Simulation summary

1. CHOH on acac-precovered Rh(211) (1.7 acac/nm²), 1.78 nm² cell, acac: acetylacetonate: rev-vdW-DF2 shortest adsorbate-to-substrate C–Rh bond distance 2.04 Å, carbon–hydrogen bond length in the adsorbate 1.11 Å, carbon–oxygen bond length in the adsorbate 1.36 Å, oxygen–hydrogen bond length in the adsorbate 1.00 Å